{"compound": "O vacancy near the SiO2/Si0.5Ge0.5(001) interface, with Si0.5Ge0.5 strained to Si", "system": "5.7 Å into the amorphous SiO2 from interface 1, total charge 0, reaction: Si-Si + H2 → Si-H + H-Si", "method": "RPBE + transition-state theory with a kT/h prefactor", "remark": "one path at one site in one model; the reactants have a lower arrangement; not checked against measurements", "log10 of the ZPE-corrected forward rate constant in s⁻¹ at 125 °C": -9.2, "log10 of the ZPE-corrected forward rate constant in s⁻¹ at 400 °C": 0.1}
{"compound": "interfacial O vacancy in the SiO2/Si(001) model 3", "system": "5.7 Å into the amorphous SiO2 from interface 1, total charge 0, reaction: Si-Si + H2O → Si-OH + H-Si", "method": "r2SCAN+rVV10 + transition-state theory with a kT/h prefactor", "remark": "one path at one site in one model; not checked against measurements", "log10 of the ZPE-corrected forward rate constant in s⁻¹ at 125 °C": -3.4, "log10 of the ZPE-corrected forward rate constant in s⁻¹ at 400 °C": 3.5, "decadic logarithm of the ZPVE-corrected rate constant of the reverse reaction in s⁻¹ at 125 °C": -26.3, "decadic logarithm of the ZPVE-corrected rate constant of the reverse reaction in s⁻¹ at 400 °C": -10.0}